Relaxed structures from a DFT study of C on Sb's site at the Ga core of the 30° Shockley partial in GaSb (F-43m)

They can include metastable forms and reference structures, such as a clean host or a free molecule. Learned potentials proposed many of the starting structures, and made any amorphous part.

The defect in the dipole's cell (CGa288Sb287, charge -1), relaxed in r2SCAN:
576
Lattice="23.1983 -21.2788 1.0439 21.9976 21.2788 -0.9209 0 0 17.3492" pbc="T T T"
Sb 13.543 10.178 -0.388
Ga 31.057 11.061 -0.314
Sb 18.61 6.641 -0.197
Sb 26.124 6.625 -0.165
Ga 21.122 7.519 -0.164
Ga 28.617 7.503 -0.223
Sb 21.081 10.169 -0.175
Sb 28.576 10.154 -0.228
Ga 16.073 11.045 -0.248
Ga 23.587 11.038 -0.171
Sb 16.087 13.707 -0.218
Ga 26.088 14.581 -0.164
Sb 23.702 3.097 -0.076
Ga 18.676 3.991 -0.126
Ga 26.198 3.976 -0.106
Sb 23.591 13.696 -0.132
Ga 18.613 14.569 -0.143
Sb 18.672 17.229 -0.052
Sb 26.118 17.238 -0.084
Ga 21.191 18.137 -0.025
Sb 14.018 -0.481 0.149
Ga 23.824 0.447 0.052
Ga 16.46 0.455 0.057
Ga 14.032 -3.144 0.303
Ga 29.065 -3.09 0.264
Sb 31.708 -7.502 0.432
Sb 34.241 -3.883 0.434
Ga 11.599 -6.831 0.501
Ga 34.232 -6.571 0.535
Sb 11.623 -4.217 0.508
Sb 9.068 -7.585 0.64
Ga 6.604 -3.134 0.773
Ga 36.794 -3.053 0.932
Sb 6.65 -0.455 0.935
Ga 4.214 0.478 1.048
Sb 44.603 -0.471 1.183
Ga 42.123 0.419 1.252
Sb 4.569 3.121 1.306
Sb 36.945 -0.404 1.41
Ga 7.126 3.99 1.376
Sb 7.188 6.654 1.479
Ga 37.319 4.045 1.621
Sb 37.351 6.687 1.657
Ga 9.728 7.502 1.693
Sb 12.363 3.047 1.831
Sb 34.832 3.215 1.823
Ga 32.35 7.564 1.801
Sb 32.311 10.203 1.837
Ga 12.304 11.09 1.771
Sb 14.823 6.638 1.866
Sb 29.876 6.64 1.941
Sb 17.334 10.17 1.947
Sb 10.367 -0.676 2.004
Ga 14.871 3.98 1.95
Ga 29.94 3.984 2.007
Sb 22.369 6.639 2.02
Ga 17.347 7.513 1.967
Ga 24.872 7.506 2.006
Sb 24.828 10.157 1.998
Ga 27.324 11.031 1.954
Sb 19.855 13.691 2.041
Sb 27.321 13.683 1.988
Sb 32.522 -0.438 2.129
Sb 19.942 3.103 2.07
Sb 27.455 3.096 2.07
Ga 22.442 3.991 2.084
Ga 19.852 11.035 2.06
Ga 22.363 14.581 2.059
Sb 22.406 17.24 2.141
Ga 24.908 18.145 2.115
Sb 25.12 -0.425 2.224
Ga 27.619 0.444 2.17
Ga 20.094 0.456 2.242
Ga 22.764 -17.274 2.349
Sb 17.608 -0.444 2.288
Ga 12.735 0.439 2.262
Sb 20.262 -18.186 2.383
Sb 22.832 -14.615 2.429
Ga 25.344 -13.725 2.44
Ga 22.827 -6.631 2.439
Sb 22.766 -3.976 2.371
Ga 17.749 -3.097 2.395
Ga 25.266 -3.082 2.38
Ga 17.844 -13.711 2.494
Sb 17.843 -11.059 2.518
Sb 25.374 -11.064 2.47
Ga 20.344 -10.173 2.471
Ga 27.893 -10.182 2.514
Sb 20.324 -7.518 2.455
Sb 27.881 -7.52 2.49
Ga 15.304 -6.662 2.536
Sb 15.268 -4.006 2.482
Sb 30.356 -3.977 2.475
Ga 32.87 -3.056 2.528
Ga 30.401 -6.638 2.573
Ga 10.332 -3.266 2.615
Sb 32.974 -11.096 2.692
Ga 12.824 -10.225 2.666
Sb 12.823 -7.582 2.695
Sb 35.498 -7.508 2.745
Ga 34.816 0.7 2.659
Ga 7.813 -6.719 2.828
Sb 7.837 -4.075 2.887
Ga 38.036 -6.673 2.993
Ga 8.111 0.452 2.996
Sb 38.081 -4.011 3.08
Ga 40.639 -3.174 3.19
Sb 3.052 -0.464 3.221
Ga 0.577 0.447 3.29
Sb 40.901 -0.507 3.414
Ga 38.435 0.373 3.508
Sb 8.437 3.069 3.531
Sb 38.543 3.071 3.732
Ga 36.107 7.555 3.846
Ga 11.006 3.889 3.926
Sb 11.007 6.58 3.895
Ga 33.625 4.167 3.984
Sb 33.584 6.776 3.98
Ga 13.532 7.506 4.011
Sb 13.585 10.182 3.976
Ga 31.044 11.048 4.037
Ga 28.618 7.523 4.116
Sb 28.536 10.171 4.143
Sb 16.085 13.71 4.14
Sb 16.156 3.1 4.163
Sb 31.206 3.092 4.156
Ga 18.669 3.999 4.217
Ga 26.195 3.984 4.234
Sb 18.612 6.65 4.159
Sb 26.128 6.634 4.177
Ga 21.132 7.533 4.193
Ga 16.142 11.046 4.153
Ga 23.582 11.018 4.183
Sb 23.593 13.686 4.221
Ga 26.088 14.582 4.175
Ga 31.278 0.41 4.308
Sb 23.69 3.147 4.291
Sb 21.075 10.176 4.306
Ga 18.631 14.504 4.26
Sb 18.663 17.188 4.326
Sb 26.152 17.244 4.252
Ga 21.164 18.132 4.328
Sb 28.805 -0.45 4.392
Sb 21.391 -0.431 4.4
Ga 16.294 0.456 4.427
Ga 23.866 0.486 4.389
Sb 23.999 -18.166 4.512
Ga 26.52 -17.262 4.527
Ga 21.507 -3.086 4.53
Sb 13.792 -0.473 4.544
Ga 19.023 -17.28 4.57
Sb 19.082 -14.619 4.642
Sb 26.597 -14.604 4.613
Ga 21.582 -13.725 4.606
Sb 21.597 -11.065 4.636
Ga 24.106 -10.179 4.634
Sb 24.088 -7.521 4.617
Ga 19.071 -6.636 4.626
Ga 26.6 -6.641 4.644
Sb 19.016 -3.982 4.562
Sb 26.541 -3.984 4.567
Ga 14.003 -3.123 4.645
Ga 29.052 -3.095 4.607
Ga 29.123 -13.723 4.68
Sb 29.165 -11.057 4.7
Ga 16.595 -10.181 4.7
Sb 16.577 -7.53 4.69
Sb 14.109 -11.089 4.795
Ga 31.695 -10.178 4.824
Sb 31.707 -7.5 4.768
Ga 11.533 -6.656 4.85
Sb 34.254 -3.883 4.768
Ga 34.233 -6.57 4.871
Sb 11.516 -3.984 4.863
Sb 9.055 -7.581 4.982
Ga 6.661 -3.151 5.104
Ga 36.827 -3.092 5.25
Sb 6.915 -0.483 5.212
Ga 34.903 0.695 5.173
Ga 4.415 0.447 5.341
Sb 44.514 -0.473 5.558
Ga 42.039 0.438 5.641
Sb 4.595 3.108 5.633
Sb 37.185 -0.471 5.693
Ga 7.138 3.978 5.695
Sb 7.195 6.645 5.803
Ga 37.347 4.052 5.916
Sb 37.362 6.692 5.99
Ga 9.729 7.5 6.022
Sb 34.875 3.195 6.073
Ga 12.277 11.095 6.09
Sb 12.331 3.033 6.191
Sb 14.815 6.63 6.208
Ga 32.343 7.572 6.183
Sb 32.321 10.209 6.187
Ga 14.86 3.969 6.3
Ga 29.934 3.987 6.303
Sb 29.869 6.641 6.278
Ga 17.334 7.531 6.321
Ga 24.849 7.526 6.33
Sb 17.47 10.178 6.34
Ga 27.232 11.022 6.334
Sb 27.3 13.67 6.335
Sb 32.748 -0.38 6.41
Sb 19.951 3.122 6.405
Sb 27.451 3.098 6.408
Sb 22.323 6.754 6.436
Sb 24.705 10.164 6.42
Sb 19.893 13.569 6.433
Ga 22.347 14.578 6.408
Ga 24.914 18.144 6.441
Ga 20.125 0.471 6.541
Ga 22.421 4.077 6.458
Sb 22.414 17.236 6.468
Sb 17.647 -0.436 6.56
Sb 25.09 -0.437 6.58
Ga 27.573 0.445 6.551
Sb 20.248 -18.172 6.726
Ga 22.756 -17.268 6.692
Sb 22.765 -3.979 6.713
Ga 17.755 -3.091 6.719
Ga 25.264 -3.091 6.715
Sb 22.827 -14.609 6.769
Ga 17.853 -13.707 6.826
Ga 25.338 -13.715 6.781
Sb 25.372 -11.056 6.808
Ga 20.349 -10.172 6.812
Sb 20.324 -7.518 6.799
Sb 27.889 -7.511 6.828
Ga 22.826 -6.634 6.78
Sb 15.275 -4.004 6.801
Sb 30.379 -3.955 6.807
Ga 12.569 0.428 6.763
Ga 20.118 10.859 6.802
Sb 17.85 -11.056 6.859
Ga 27.892 -10.173 6.857
Ga 15.314 -6.66 6.861
Ga 30.412 -6.621 6.907
Ga 32.897 -3.016 6.851
Sb 32.958 -11.098 7.018
Ga 12.834 -10.226 6.962
Sb 12.832 -7.584 6.958
Sb 35.487 -7.503 7.083
Ga 10.297 -3.263 7.143
Ga 7.796 -6.737 7.176
Ga 38.023 -6.664 7.347
Sb 7.807 -4.096 7.263
Sb 38.055 -3.998 7.443
Ga 40.602 -3.136 7.524
Sb 3.108 -0.462 7.484
Ga 7.932 0.468 7.505
Ga 0.633 0.449 7.566
Sb 10.291 -0.669 7.75
Sb 40.772 -0.467 7.8
Ga 38.287 0.473 7.944
Sb 8.392 3.083 7.888
Sb 38.512 3.135 8.085
Sb 10.989 6.582 8.234
Ga 36.105 7.561 8.18
Ga 10.977 3.896 8.272
Ga 33.64 4.006 8.295
Sb 33.62 6.664 8.303
Ga 13.517 7.504 8.342
Sb 13.537 10.18 8.283
Sb 28.561 10.153 8.448
Ga 16.076 11.023 8.422
Ga 31.048 11.063 8.36
Sb 16.216 3.149 8.498
Sb 31.173 3.121 8.482
Ga 18.728 4.088 8.548
Sb 26.103 6.642 8.511
Sb 18.706 6.764 8.475
Ga 28.601 7.501 8.452
Ga 21.105 8.099 8.497
C 21.09 10.166 8.499
Ga 23.042 10.85 8.507
Sb 23.512 13.559 8.545
Sb 16.099 13.697 8.456
Ga 26.014 14.502 8.512
Ga 18.632 14.577 8.536
Ga 31.406 0.478 8.553
Sb 23.7 3.117 8.598
Ga 26.196 3.995 8.568
Sb 18.667 17.236 8.625
Sb 26.085 17.184 8.591
Sb 21.338 -0.436 8.746
Sb 28.912 -0.441 8.688
Ga 16.479 0.499 8.731
Ga 23.823 0.461 8.727
Ga 21.184 18.145 8.651
Sb 24.011 -18.165 8.839
Sb 14.034 -0.455 8.823
Ga 19.019 -17.272 8.917
Ga 26.532 -17.264 8.852
Sb 26.602 -14.606 8.941
Ga 21.58 -13.722 8.948
Sb 19.001 -3.979 8.9
Sb 26.553 -3.975 8.901
Ga 21.495 -3.089 8.867
Ga 29.067 -3.091 8.938
Sb 19.078 -14.612 8.985
Ga 29.13 -13.733 9.01
Sb 21.602 -11.063 8.976
Sb 29.166 -11.064 9.036
Ga 16.585 -10.185 9.038
Ga 24.109 -10.176 8.975
Sb 16.562 -7.531 9.03
Sb 24.096 -7.518 8.954
Ga 19.057 -6.636 8.965
Ga 26.608 -6.634 8.981
Ga 14.041 -3.124 8.977
Sb 14.086 -11.067 9.131
Sb 31.699 -7.501 9.107
Sb 34.234 -3.879 9.108
Ga 31.695 -10.18 9.159
Ga 11.602 -6.825 9.175
Ga 34.221 -6.567 9.209
Sb 11.632 -4.208 9.182
Sb 9.07 -7.584 9.315
Ga 6.574 -3.167 9.449
Ga 36.784 -3.044 9.606
Sb 6.64 -0.477 9.609
Ga 4.212 0.477 9.723
Sb 44.599 -0.465 9.859
Ga 42.123 0.436 9.926
Sb 4.567 3.119 9.981
Ga 7.123 3.989 10.05
Sb 36.939 -0.397 10.084
Sb 7.184 6.652 10.153
Ga 20.107 10.854 10.189
Ga 37.318 4.05 10.297
Sb 37.352 6.691 10.332
Ga 9.723 7.502 10.365
Ga 12.281 11.093 10.424
Sb 12.368 3.05 10.503
Sb 34.831 3.217 10.499
Sb 14.825 6.644 10.533
Ga 32.35 7.561 10.471
Sb 17.457 10.182 10.538
Sb 32.321 10.201 10.497
Ga 14.876 3.989 10.62
Sb 29.876 6.636 10.608
Sb 22.315 6.752 10.594
Ga 17.342 7.536 10.605
Sb 24.704 10.164 10.579
Ga 27.233 11.026 10.582
Sb 19.887 13.563 10.635
Sb 10.367 -0.676 10.676
Sb 19.947 3.122 10.737
Sb 27.457 3.097 10.737
Ga 29.943 3.982 10.678
Ga 22.419 4.078 10.711
Ga 24.84 7.525 10.687
Sb 27.307 13.674 10.656
Ga 22.337 14.577 10.694
Sb 32.521 -0.436 10.805
Ga 27.621 0.445 10.84
Sb 22.401 17.235 10.809
Ga 24.902 18.136 10.783
Sb 25.126 -0.436 10.884
Ga 12.735 0.443 10.936
Ga 20.099 0.471 10.912
Ga 22.766 -17.27 11.025
Sb 22.769 -3.977 11.044
Ga 25.27 -3.09 11.049
Sb 17.613 -0.431 10.959
Sb 20.263 -18.174 11.059
Sb 22.833 -14.612 11.105
Ga 25.344 -13.723 11.116
Sb 25.371 -11.063 11.147
Ga 20.347 -10.173 11.147
Sb 20.326 -7.518 11.129
Ga 22.829 -6.633 11.113
Ga 17.753 -3.087 11.067
Ga 17.846 -13.709 11.169
Sb 17.848 -11.058 11.195
Ga 27.889 -10.182 11.193
Sb 27.879 -7.521 11.167
Ga 15.307 -6.656 11.208
Ga 30.399 -6.637 11.249
Sb 15.272 -4 11.154
Sb 30.355 -3.976 11.151
Ga 32.868 -3.054 11.204
Ga 12.833 -10.223 11.334
Ga 10.327 -3.267 11.285
Ga 34.813 0.704 11.335
Sb 32.958 -11.096 11.359
Sb 12.828 -7.58 11.367
Sb 35.492 -7.504 11.411
Ga 7.802 -6.726 11.497
Ga 38.032 -6.668 11.645
Sb 7.831 -4.081 11.56
Sb 38.075 -4.005 11.746
Ga 8.106 0.444 11.664
Ga 40.627 -3.146 11.846
Sb 3.051 -0.47 11.894
Ga 0.579 0.448 11.962
Sb 40.894 -0.487 12.081
Ga 38.428 0.384 12.182
Sb 8.435 3.064 12.202
Sb 38.54 3.079 12.409
Ga 36.106 7.556 12.521
Ga 11.004 3.888 12.594
Sb 11.007 6.58 12.565
Sb 13.587 10.183 12.599
Ga 33.624 4.169 12.659
Sb 33.583 6.777 12.652
Ga 13.532 7.506 12.673
Sb 21.072 10.174 12.692
Sb 28.532 10.168 12.749
Ga 31.042 11.047 12.679
Ga 16.143 11.05 12.707
Sb 16.156 3.099 12.834
Sb 31.205 3.092 12.831
Sb 18.614 6.649 12.799
Sb 26.126 6.632 12.836
Ga 21.136 7.532 12.83
Ga 28.616 7.52 12.78
Ga 23.578 11.019 12.821
Sb 16.085 13.713 12.784
Ga 18.633 14.506 12.817
Ga 26.087 14.581 12.844
Sb 23.69 3.14 12.899
Ga 18.669 3.998 12.887
Ga 26.194 3.982 12.899
Sb 23.591 13.686 12.859
Sb 18.663 17.19 12.949
Sb 26.152 17.243 12.922
Ga 31.276 0.411 12.984
Ga 23.868 0.481 13.033
Ga 21.162 18.135 12.988
Sb 28.804 -0.45 13.065
Sb 21.391 -0.433 13.067
Ga 16.294 0.456 13.1
Sb 24 -18.165 13.187
Ga 19.022 -17.276 13.247
Ga 26.521 -17.261 13.201
Sb 19.016 -3.983 13.233
Sb 26.542 -3.985 13.241
Ga 21.507 -3.087 13.201
Sb 13.792 -0.473 13.217
Sb 19.082 -14.616 13.319
Sb 26.597 -14.603 13.289
Ga 21.582 -13.723 13.282
Sb 21.597 -11.064 13.314
Ga 24.106 -10.178 13.313
Sb 24.088 -7.521 13.293
Ga 19.071 -6.637 13.299
Ga 26.6 -6.642 13.321
Ga 14.003 -3.123 13.318
Ga 29.052 -3.095 13.282
Ga 29.123 -13.721 13.355
Sb 29.166 -11.055 13.378
Ga 16.595 -10.181 13.374
Sb 16.577 -7.53 13.363
Sb 31.707 -7.5 13.443
Sb 34.253 -3.882 13.442
Sb 14.108 -11.088 13.468
Ga 31.697 -10.178 13.499
Ga 11.532 -6.656 13.519
Ga 34.233 -6.569 13.54
Sb 11.515 -3.984 13.533
Sb 9.055 -7.582 13.648
Ga 6.66 -3.151 13.778
Ga 34.901 0.697 13.849
Ga 36.827 -3.091 13.919
Sb 6.916 -0.482 13.886
Ga 4.416 0.448 14.01
Sb 44.513 -0.471 14.228
Ga 42.038 0.439 14.311
Sb 4.597 3.109 14.306
Sb 37.183 -0.47 14.366
Ga 7.141 3.981 14.366
Sb 7.199 6.648 14.476
Ga 37.345 4.053 14.595
Sb 34.872 3.197 14.749
Sb 37.36 6.693 14.667
Ga 9.736 7.502 14.694
Ga 12.307 11.094 14.746
Sb 32.306 10.209 14.847
Sb 12.324 3.028 14.861
Sb 14.81 6.622 14.876
Sb 29.868 6.643 14.944
Ga 32.342 7.573 14.854
Sb 17.331 10.163 14.932
Ga 19.851 11.029 14.933
Ga 14.851 3.957 14.967
Ga 29.93 3.988 14.975
Sb 22.371 6.637 15.017
Ga 17.338 7.503 14.957
Ga 24.874 7.504 15.011
Sb 24.825 10.155 14.998
Ga 27.32 11.026 14.959
Sb 19.859 13.685 15.026
Sb 27.315 13.677 15.001
Ga 22.367 14.579 15.042
Sb 32.746 -0.379 15.087
Sb 19.947 3.103 15.073
Sb 27.447 3.094 15.076
Ga 22.447 3.988 15.085
Sb 22.415 17.239 15.134
Ga 24.918 18.15 15.109
Sb 17.642 -0.449 15.231
Sb 25.085 -0.433 15.242
Ga 27.57 0.442 15.223
Ga 20.121 0.455 15.211
Sb 20.249 -18.172 15.401
Ga 22.756 -17.267 15.367
Sb 22.828 -14.608 15.445
Sb 22.763 -3.979 15.386
Ga 17.751 -3.102 15.391
Ga 25.261 -3.087 15.385
Ga 12.567 0.423 15.437
Ga 17.852 -13.707 15.503
Ga 25.339 -13.714 15.456
Sb 17.846 -11.056 15.536
Sb 25.375 -11.054 15.485
Ga 20.345 -10.172 15.488
Ga 27.896 -10.171 15.536
Sb 20.322 -7.518 15.473
Sb 27.89 -7.508 15.506
Ga 15.309 -6.665 15.533
Ga 22.824 -6.634 15.455
Sb 15.27 -4.011 15.474
Sb 30.379 -3.954 15.484
Ga 32.898 -3.016 15.527
Ga 12.822 -10.228 15.63
Sb 12.826 -7.587 15.63
Ga 30.415 -6.62 15.583
Sb 32.979 -11.096 15.686
Sb 35.493 -7.504 15.75
Ga 7.806 -6.731 15.845
Ga 10.301 -3.262 15.814
Sb 7.812 -4.09 15.935
Ga 38.029 -6.665 16
Sb 38.06 -4.001 16.109
Ga 40.613 -3.158 16.178
Sb 3.108 -0.456 16.155
Ga 0.631 0.449 16.238
Ga 7.937 0.478 16.174
Sb 10.289 -0.669 16.427
Sb 40.778 -0.483 16.467
Ga 38.292 0.463 16.618
Sb 8.396 3.091 16.56
Sb 38.514 3.128 16.759
Ga 10.98 3.898 16.947
Sb 10.995 6.585 16.909
Ga 36.101 7.561 16.856
Ga 33.636 4.008 16.971
Sb 33.615 6.667 16.979
Ga 13.525 7.5 17.018
Ga 31.402 0.48 17.229
Sb 16.172 3.092 17.171
Sb 31.168 3.124 17.157
Sb 21.336 -0.441 17.421
Sb 28.907 -0.44 17.364
Sb 24.012 -18.165 17.514
Ga 26.533 -17.264 17.526
Ga 21.491 -3.092 17.541
Ga 19.02 -17.276 17.593
Sb 26.605 -14.605 17.615
Ga 21.579 -13.723 17.623
Sb 24.095 -7.516 17.629
Ga 19.053 -6.639 17.639
Sb 18.998 -3.984 17.575
Sb 26.547 -3.966 17.577
Sb 19.077 -14.615 17.66
Ga 29.134 -13.732 17.684
Sb 21.6 -11.063 17.651
Sb 29.18 -11.063 17.71
Ga 16.574 -10.187 17.712
Ga 24.109 -10.175 17.65
Sb 16.557 -7.533 17.704
Ga 26.606 -6.627 17.656
Sb 14.072 -11.067 17.806
Ga 31.716 -10.181 17.834
